First-principles data

Compound  Symmetry  Case  Method  Remark  Result
ordered Ta1.5Nb0.5O5  Cm  -0.8% biaxial strain in the (001) plane  PET-OMat-S+D3(BJ) (machine-learned potential)  -  average volume per atom 14 Å^3/atom
copper(I) tetrathiophosphate (Cu3PS4)  I-42m  -  rSCAN  doubtful: it includes the strain energy of another functional's geometry  ΔH_f -0.4 eV atom⁻¹
C8H6S2  P2_1/c  -  PBEsol+D3(BJ)  -  orientationally averaged effective hole mass (harmonic average) 5.016 m_0
BiCrCl6  C2  -  r²SCAN+rVV10  -  conduction-band effective mass 2.17 m_0
C6H6N2O5  P2_1/c  at 4 GPa  DD-r²SCANH  -  calculated minimum direct band gap 5.771 eV
MnIrCoAl  P4_2/mmc  -  DFT (r2SCAN)  -  average volume per atom 13 Å^3/atom
ordered In0.6Ga0.4As0.2Sb0.8  R3m  -  DFT-PBEsol  -  DOS near E_F (about ±0.2 eV) 0.042 states/eV per atom
Co7Fe  Imm2  -  DFT-PBEsol  doubtful: the average over energy may be far from the value at the Fermi level itself, and can even change the other way  DOS near E_F (about ±0.2 eV) 0.939 states/eV per atom
Nb2CoMo6  C2/m  -  SevenNet-l3i5 (machine-learned potential)  without LO-TO splitting  top zone-centre optical mode 236 cm⁻¹
Ti3Al2Cu  P-3m1  -  BLYP  -  DOS near E_F (about ±0.2 eV) 0.908 states/eV per atom
NaCdCl3  R-3  on the lattice of NaCdBr3  DFT-PBEsol  -  avg. NN distance r_NN 2.731 angstrom; average nearest-neighbor distance at the 4-coordinate Cl site 2.874 angstrom
Rb2SiSb2  Ibam  -  hybrid DFT (HSE06)  -  average volume per atom 40 Å^3/atom